First-principles data

monoclinic Ag₅YBa₂S₆ in C2/m, temperature: 300 K by r2SCAN meta-GGA => a-axis lattice thermal conductivity 0.58 W/mK, lattice thermal conductivity along the b axis 0.79 W/mK, lattice thermal conductivity along the c axis 0.53 W/mK
HgZnTe2 in Pmn21, at 300 K by r2SCAN+rVV10 => lattice contribution to the thermal conductivity 1.0 W/mK, lattice thermal conductivity without isotope scattering 1.0 W/mK, phonon thermal conductivity for a grain size of 100 nm 0.84 W/mK, phonon thermal diffusivity Dph 0.79 mm²/s, heat capacity at constant volume (Cv) 1.29 MJ/(m³ K), anharmonic phonon line width in % of frequency (heat-capacity-weighted average) 4.3
monoclinic Al₂Cu₂TeSe₃ in C2, temperature: 300 K by r2SCAN meta-GGA => a-axis lattice thermal conductivity 6.0 W/mK, lattice thermal conductivity along the b axis 5.4 W/mK, lattice thermal conductivity along the c axis 5.7 W/mK
melilite-type Be₂Nd₂SiO₇, temperature: 300 K by r2SCAN meta-GGA => a-axis lattice thermal conductivity 8.4 W/mK, lattice thermal conductivity along the b axis 8.4 W/mK, lattice thermal conductivity along the c axis 9.4 W/mK
Ba4Nb2WO12 in R3m, at 300 K by r2SCAN meta-GGA => a-axis lattice thermal conductivity 2.4 W/mK, lattice thermal conductivity along the b axis 2.4 W/mK, lattice thermal conductivity along the c axis 1.7 W/mK
monoclinic BiYSr₂O₆ in P2₁/c, temperature: 600 K by r2SCAN meta-GGA => a-axis lattice thermal conductivity 1.9 W/mK, lattice thermal conductivity along the b axis 1.8 W/mK, lattice thermal conductivity along the c axis 1.9 W/mK
triclinic Ti₂FeMnO₆ in P1, temperature: 300 K by r2SCAN+U => a-axis lattice thermal conductivity 7.5 W/mK, lattice thermal conductivity along the b axis 7.6 W/mK, lattice thermal conductivity along the c axis 7.2 W/mK
monoclinic SnCuYSe₃ in P2₁/m, temperature: 300 K by r2SCAN meta-GGA => a-axis lattice thermal conductivity 1.5 W/mK, lattice thermal conductivity along the b axis 1.2 W/mK, lattice thermal conductivity along the c axis 0.93 W/mK
rhombohedral magnesium zirconium trioxide (MgZrO₃) in R3c, temperature: 600 K by r2SCAN meta-GGA => lattice contribution to the thermal conductivity 5.1 W/mK, lattice thermal conductivity without isotope scattering 5.1 W/mK, phonon thermal conductivity for a grain size of 100 nm 3.8 W/mK, phonon thermal diffusivity Dph 1.5 mm²/s, heat capacity at constant volume (Cv) 3.34 MJ/(m³ K), anharmonic phonon line width in % of frequency (heat-capacity-weighted average) 3.6
trigonal CaBa₂Se₃ in P-3m1, temperature: 300 K by r2SCAN+rVV10 => a-axis lattice thermal conductivity 3.9 W/mK, lattice thermal conductivity along the b axis 3.9 W/mK, lattice thermal conductivity along the c axis 3.9 W/mK
nalipoite (Li₂NaPO₄), temperature: 600 K by r2SCAN meta-GGA => lattice contribution to the thermal conductivity 2.4 W/mK, lattice thermal conductivity without isotope scattering 2.5 W/mK, phonon thermal conductivity for a grain size of 100 nm 2.2 W/mK, phonon thermal diffusivity Dph 0.70 mm²/s, heat capacity at constant volume (Cv) 3.49 MJ/(m³ K), anharmonic phonon line width in % of frequency (heat-capacity-weighted average) 6.3
cubic Cr₄ZnCuS₈ in F-43m, temperature: 300 K by r2SCAN meta-GGA (remark: metallic, and in good metals electrons carry most of the heat; the lattice part leaves out scattering by electrons, so may be too high) => lattice contribution to the thermal conductivity 16 W/mK, lattice thermal conductivity without isotope scattering 16 W/mK, phonon thermal conductivity for a grain size of 100 nm 6.6 W/mK, phonon thermal diffusivity Dph 7.5 mm²/s, heat capacity at constant volume (Cv) 2.10 MJ/(m³ K), anharmonic phonon line width in % of frequency (heat-capacity-weighted average) 0.87
orthorhombic DySBr in Pmmn, temperature: 600 K by r2SCAN+rVV10 => a-axis lattice thermal conductivity 2.1 W/mK
rhombohedral GaHgSbTe in R3m, temperature: 300 K by r2SCAN+rVV10 => a-axis lattice thermal conductivity 2.2 W/mK, lattice thermal conductivity along the b axis 2.2 W/mK, lattice thermal conductivity along the c axis 1.2 W/mK
rhombohedral SnRh₂MgO₆ in R3, temperature: 300 K by r2SCAN meta-GGA => lattice contribution to the thermal conductivity 26 W/mK, lattice thermal conductivity without isotope scattering 27 W/mK, phonon thermal conductivity for a grain size of 100 nm 11 W/mK, phonon thermal diffusivity Dph 9.3 mm²/s, heat capacity at constant volume (Cv) 2.79 MJ/(m³ K), anharmonic phonon line width in % of frequency (heat-capacity-weighted average) 0.67
NiGaS2 in I212121, at 300 K by r2SCAN meta-GGA => lattice contribution to the thermal conductivity 3.8 W/mK, lattice thermal conductivity without isotope scattering 3.9 W/mK, phonon thermal conductivity for a grain size of 100 nm 2.6 W/mK, phonon thermal diffusivity Dph 1.9 mm²/s, heat capacity at constant volume (Cv) 2.06 MJ/(m³ K), anharmonic phonon line width in % of frequency (heat-capacity-weighted average) 1.8
orthorhombic AuRbO₂ in Cmcm, temperature: 300 K by r2SCAN meta-GGA => a-axis lattice thermal conductivity 0.94 W/mK, lattice thermal conductivity along the b axis 1.7 W/mK, lattice thermal conductivity along the c axis 11 W/mK
triclinic Ru₂Bi₄O₁₁ in P-1, temperature: 300 K by r2SCAN meta-GGA => lattice contribution to the thermal conductivity 1.8 W/mK, lattice thermal conductivity without isotope scattering 1.8 W/mK, phonon thermal conductivity for a grain size of 100 nm 1.6 W/mK, phonon thermal diffusivity Dph 0.76 mm²/s, heat capacity at constant volume (Cv) 2.44 MJ/(m³ K), anharmonic phonon line width in % of frequency (heat-capacity-weighted average) 4.2
BaCaMgAs2 in Cmc21, at 300 K by r2SCAN+rVV10 => a-axis lattice thermal conductivity 3.0 W/mK, lattice thermal conductivity along the b axis 1.9 W/mK, lattice thermal conductivity along the c axis 2.1 W/mK
rhombohedral UMgBa₃S₆ in R-3c, temperature: 300 K by r2SCAN+rVV10 => a-axis lattice thermal conductivity 1.9 W/mK, lattice thermal conductivity along the b axis 1.9 W/mK, lattice thermal conductivity along the c axis 2.5 W/mK
orthorhombic Sr₅P₄ in Cmce, temperature: 300 K by r2SCAN+rVV10 => a-axis lattice thermal conductivity 2.1 W/mK, lattice thermal conductivity along the b axis 2.0 W/mK, lattice thermal conductivity along the c axis 2.4 W/mK
La4CuO7 in C2/m, at 600 K by r2SCAN meta-GGA => lattice contribution to the thermal conductivity 2.1 W/mK, lattice thermal conductivity without isotope scattering 2.1 W/mK, phonon thermal conductivity for a grain size of 100 nm 1.8 W/mK, phonon thermal diffusivity Dph 0.81 mm²/s, heat capacity at constant volume (Cv) 2.62 MJ/(m³ K), anharmonic phonon line width in % of frequency (heat-capacity-weighted average) 7.3
tetragonal TiRa₃S₅ in I4/mcm, temperature: 300 K by r2SCAN+rVV10 => a-axis lattice thermal conductivity 0.92 W/mK, lattice thermal conductivity along the b axis 0.92 W/mK, lattice thermal conductivity along the c axis 0.88 W/mK
tetragonal TiPtO₄ in I4₁md, temperature: 300 K by r2SCAN meta-GGA => lattice contribution to the thermal conductivity 14 W/mK, lattice thermal conductivity without isotope scattering 14 W/mK, phonon thermal conductivity for a grain size of 100 nm 8.6 W/mK, phonon thermal diffusivity Dph 5.1 mm²/s, heat capacity at constant volume (Cv) 2.81 MJ/(m³ K), anharmonic phonon line width in % of frequency (heat-capacity-weighted average) 1.5